## HfP2S6 in Fdd2, #43, Te substitutional on P, 1-in-8 replacement
r²SCAN results
total spin moment ms of the cell: 1 μ_B
largest atomic spin magnetic moment: 0.183 μ_B